| compound | space group | system | functional | remark | result |
|---|---|---|---|---|---|
| Sc2MnS4 | C2/m, #12 | arsenic atom occupying a sulfur lattice site (4-fold site), 1-in-16 replacement | r2SCAN | - | net magnetic moment of the simulation cell (spin only) 0.994 Bohr magnetons; maximum atom-resolved spin moment 4.408 Bohr magnetons |
| GeCr2VSe6 | R3, #146 | bismuth atom occupying a germanium lattice site, 1-in-4 replacement | HISS | doubtful: the cells may be in different spin or electronic states, so their differences needn't come from the stated change | net magnetic moment of the simulation cell (spin only) 35 Bohr magnetons; maximum atom-resolved spin moment 3.243 Bohr magnetons |
| Sc3IrO7 | C2221, #20 | neutral native scandium interstitial, supercell size: 44 atoms | HSE06 | not the ground state | net magnetic moment of the simulation cell (spin only) 5 Bohr magnetons; maximum atom-resolved spin moment 0.826 Bohr magnetons |
| K5F4Cl | R-3m, #166 | neutral chlorine-site vacancy, supercell size: 40 atoms | PBEsol | - | net magnetic moment of the simulation cell (spin only) 0.925 Bohr magnetons; maximum atom-resolved spin moment 0.016 Bohr magnetons |
| Ba3Ti2SnO9 | P-3m1, #164 | neutral barium-site vacancy (site 2 of 2), supercell size: 30 atoms | MS-B86bl | - | net magnetic moment of the simulation cell (spin only) 1.999 Bohr magnetons; maximum atom-resolved spin moment 0.484 Bohr magnetons |
| In3GaAs3Sb | Pmm2, #25 | neutral antimony-site vacancy, supercell size: 32 atoms | r2SCAN | - | net magnetic moment of the simulation cell (spin only) 1 Bohr magnetons; maximum atom-resolved spin moment 0.073 Bohr magnetons |
| Ruddlesden–Popper Sr3Ti2O7 | I4/mmm | As substituting for O (site 2 of 3), 1 in 14 | r²SCAN-L | - | net magnetic moment of the simulation cell (spin only) 1.002 Bohr magnetons; maximum atom-resolved spin moment 0.359 Bohr magnetons |
| hexagonal La2O3 | P-3m1 | Ti substituting for La, 1 in 18 | PBEsol+SOC | - | net magnetic moment of the simulation cell (spin only) 0.986 Bohr magnetons; maximum atom-resolved spin moment 0.564 Bohr magnetons; maximum absolute local orbital moment 0.078 Bohr magnetons |
| UPS | P4/nmm, #129 | antimony atom occupying a sulfur lattice site, dopant: Sb, 25% | HSEsol | - | net magnetic moment of the simulation cell (spin only) 8.202 Bohr magnetons; maximum atom-resolved spin moment 2.081 Bohr magnetons |
| Y2I3 | C2/m, #12 | titanium atom occupying an yttrium lattice site (9-fold site), 1-in-12 replacement | rVV10 | - | net magnetic moment of the simulation cell (spin only) 1 Bohr magnetons; maximum atom-resolved spin moment 1.192 Bohr magnetons |
| zinc blende AlSb | - | tantalum atom occupying an aluminum lattice site, 1-in-27 replacement | LDA | - | net magnetic moment of the simulation cell (spin only) 1.997 Bohr magnetons; maximum atom-resolved spin moment 1.063 Bohr magnetons |
| LiTaO3 | Cmcm, #63 | tin atom occupying a tantalum lattice site, 1-in-6 replacement | r²SCAN+rVV10 | - | net magnetic moment of the simulation cell (spin only) 1 Bohr magnetons; maximum atom-resolved spin moment 0.657 Bohr magnetons |
| CrTi2ZrN4 | P4/mmm, #123 | neutral nitrogen-site vacancy (next to 4 Ti and 2 Zr), supercell size: 32 atoms | HSE12s | doubtful | net magnetic moment of the simulation cell (spin only) 13.36 Bohr magnetons |
| Cd3HgS3Se | Cm, #8 | gold atom occupying a mercury lattice site, 1-in-4 replacement | r²SCAN+D3(BJ) | doubtful: the moment doesn't fit the electron count, so bands are partly filled on this k-mesh | net magnetic moment of the simulation cell (spin only) 0.773 Bohr magnetons; maximum atom-resolved spin moment 0.191 Bohr magnetons |
| In4Al2P3As3 | P3m1 | Pb substituting for Al (site 1 of 2), 1 in 8 | PBEsol+D3 | doubtful: the moment doesn't fit the electron count, so bands are partly filled on this k-mesh | net magnetic moment of the simulation cell (spin only) 0.523 Bohr magnetons; maximum atom-resolved spin moment 0.061 Bohr magnetons |
| CaB2SnO6 | R-3 | neutral Ca vacancy, 40-atom cell | LDA | - | net magnetic moment of the simulation cell (spin only) 2 Bohr magnetons; maximum atom-resolved spin moment 0.182 Bohr magnetons |
| MgSnC2O6 | R-3, #148 | aluminum atom occupying a carbon lattice site, 1-in-14 replacement | r²SCAN+rVV10 | - | net magnetic moment of the simulation cell (spin only) 1 Bohr magnetons; maximum atom-resolved spin moment 0.064 Bohr magnetons |
| CoGeO3 | C2/c | Al substituting for Ge, 1 in 8 | r²SCAN+rVV10 | - | net magnetic moment of the simulation cell (spin only) 25 Bohr magnetons; maximum atom-resolved spin moment 2.760 Bohr magnetons |
| Na2Ca2C3O9 | Amm2 | Cl substituting for O (site 3 of 4), 5.56% Cl | PBEsol | - | net magnetic moment of the simulation cell (spin only) 1 Bohr magnetons; maximum atom-resolved spin moment 0.204 Bohr magnetons |
| 6H-Ba4Ta2O9 | P63/m, #176 | hydrogen atom occupying an oxygen lattice site (5-fold site), 1-in-18 replacement | r2SCAN | - | net magnetic moment of the simulation cell (spin only) 1 Bohr magnetons; maximum atom-resolved spin moment 0.148 Bohr magnetons |
| K2SrCr2O8 | R-3m, #166 | neutral antisite strontium on the potassium sublattice, supercell size: 26 atoms | r2SCAN | doubtful: the cell's symmetry or starting geometry may have kept it from a lower structure | net magnetic moment of the simulation cell (spin only) 1 Bohr magnetons; maximum atom-resolved spin moment 0.450 Bohr magnetons |
| Ga5AlN4P2 | P3 | neutral N vacancy (next to 1 Al and 3 Ga), 36-atom cell | rMS-RPBEl | doubtful | net magnetic moment of the simulation cell (spin only) 0.406 Bohr magnetons; maximum atom-resolved spin moment 0.068 Bohr magnetons |
| Ca3MgO4 | P4/mmm | N substituting for O (next to 6 Ca), 1 in 16 | r2SCAN | - | net magnetic moment of the simulation cell (spin only) 0.999 Bohr magnetons; maximum atom-resolved spin moment 0.541 Bohr magnetons |
| willemite-type Zn2GeO4 | - | copper atom occupying a zinc lattice site (site 1 of 2), 1-in-12 replacement | optB88-vdW | - | net magnetic moment of the simulation cell (spin only) 1 Bohr magnetons; maximum atom-resolved spin moment 0.591 Bohr magnetons |